Crystal	Case	Method	Remark	Result
a bilayer of WSSe (S-W-Se from the bottom) on MoSSe (S-Mo-Se from the bottom) in AbA CbC stacking	sites lettered from the bottom, anions in capitals, strained to a common lattice	LDA	not checked against measurements	stacking energy relative to AbA BaB 31.13 meV per unit cell; vertical distance between the nearest atomic planes of adjacent layers 3.130 angstrom; potential step ΔV (upper minus lower vacuum) 1334.8 mV; wavenumber of the rigid-layer shear mode 12.1 cm-1; rigid-layer breathing mode frequency 25.5 cm-1
bilayer of WSSe (S-W-Se from the bottom) on MoSe2 in AbA AcA stacking	sites lettered from the bottom, anions in capitals, strained to a common lattice	r2SCAN+rVV10	not checked against measurements	stacking energy relative to AbA BaB 71.08 meV per unit cell; vertical distance between the nearest atomic planes of adjacent layers 3.770 angstrom; potential step ΔV (upper minus lower vacuum) 680.9 mV